At the RPBE level, Ge on Co's site at the basal ⟨a⟩ edge dislocation in Co (P63/mmc) (Burgers vector 1/3⟨11-20⟩, line along ⟨1-100⟩, glide plane (0001), one defect per 8.7 Å of line) shows a shortest interatomic distance to Ge at the core of 2.45 Å, a q_Löwdin(Ge) at the dislocation core of -0.84 e, a Hirshfeld magnetic moment of Ge at the dislocation core of 0.09 μB, a core-centre distance of the minimum-energy site of 3.1 Å and an excess Voronoi volume of its most stable site in the clean dislocation core of 6.3 %. At the GGA-PBEsol level, substitutional Ge (Ir site) at the 1/2⟨110⟩ dislocation of 60° character in Ir (Fm-3m, #225) (Burgers vector 1/2⟨110⟩, line along ⟨110⟩, glide plane (111), one defect per 8.1 Å of line) shows a shortest interatomic distance to Ge in the bulk crystal of 2.69 Å and a Löwdin partial charge of Ge in bulk material of -0.37 e. According to r²SCAN, substitutional Ge solute on the Ti site at the (0001) deformation fault (I2) in Ti (P6_3/mmc, #194) (remark: this method probably overstates the magnetism) has a nearest-neighbor distance of Ge on the site nearest the fault plane of 2.843 Å, a nearest-neighbor distance of Ge far from the fault of 2.823 Å and a V_rel (far from the fault) of -5.0 Å3. According to RPBE, Ge_Ni at the 1/2⟨110⟩ edge dislocation in Ni (Fm-3m, #225) (Burgers vector 1/2⟨110⟩, line along ⟨112⟩, glide plane (111), one defect per 8.7 Å of line) has a shortest interatomic distance to Ge at the core of 2.42 Å, a q_Löwdin(Ge) at the dislocation core of -0.76 e, a Hirshfeld magnetic moment of Ge at the dislocation core of 0.04 μB, a core-centre distance of the minimum-energy site of 1.2 Å and an excess Voronoi volume of its most stable site in the clean dislocation core of 5.1 %. At the GGA-PBEsol level, Ge_W at the 1/2⟨111⟩ edge dislocation in W (Im-3m, #229) (Burgers vector 1/2⟨111⟩, line along ⟨112⟩, glide plane (110), one defect per 7.7 Å of line) shows a shortest interatomic distance to Ge in the bulk crystal of 2.75 Å and a Löwdin partial charge of Ge in bulk material of -0.43 e.